DFT results

The reaction Si-Si + HCl → Si-Cl + H-Si of one molecule with one Si-Si bond in silicon-rich amorphous SiN:H network in which H makes up 13% of the atoms (Si52N56H16 cell) (at one 2.41 Å bond picked as typical, with the attacked Si bonded to 1 H, 2 N and 1 Si, and the leaving Si to 3 N and 1 Si at angles of 107°, 110° and 111° to the bond, before the molecule comes) was studied in r2SCAN+rVV10 (remark: the glass is a bond-switching model), where its Bader charge on the attacked Si atom equals 2.14 e and its Bader charge q(Si) of the leaving atom equals 2.39 e.
Within r2SCAN+rVV10, the reaction Si-C + CH3OH → Si-OCH3 + H-C of one molecule with one Si-C bond in organosilicate glass (SiCOH) with 25% of the bridging O atoms replaced by CH2 (Si32C16O48H32 supercell) (before the molecule arrives at one representative 1.86 Å Si–C bond, attacked Si coordinated by 2 O and 2 C, leaving C by 2 H and 2 Si at 108°, 110° and 118° to that bond) (remark: the glass is a bond-switching model) is found to have a Bader charge on the attacked Si atom of 3.04 e and a Bader charge q(C) of the leaving atom of -1.41 e.
The reaction Si-H + CH3OH → Si-OCH3 + H2 of one molecule with one Si-H bond in hydrogenated amorphous silicon carbide (SiC:H) with 42% H (modelled as Si40C44H60) (at one 1.49 Å bond picked as typical, with the attacked Si bonded to 1 H and 3 C, and the leaving H to 1 Si, at the transition state) was studied in r2SCAN+rVV10 (remark: the glass is a bond-switching model), where its Bader charge on the attacked Si atom equals 2.81 e, its Bader charge q(H) of the leaving atom equals -0.54 e, its QTAIM charge of the molecule's O atom equals -1.31 e and its QTAIM charge of the transferred H atom equals 0.52 e.